Simulation summary

When Br_{O} in monoclinic hafnium oxide (space group P2_1/c, no. 14) (on the O site with 3 Hf neighbours at a mean 2.08 Å, net spin 0 μB at charge +5 and 1 μB at charge +4) is calculated with HSE06 (remark: it has rearranged away from the named sites; one charge is never the lowest (negative U); an unsure charge correction; such values missed their lab check), the effective phonon frequency ħΩ for charge state +5 in the +5/+4 configuration coordinate diagram is 55 meV, the energy released on relaxing charge state +4 from the equilibrium geometry of charge state +5 to its own is 2.11 eV, the S_HR in charge state +4, from the geometry of charge state +5 is 65, the effective phonon frequency ħΩ for charge state +4 in the +5/+4 configuration coordinate diagram is 30 meV and the spectral width of the emission at T = 0 K (e⁻ capture, initial q = +5) is 0.70 eV.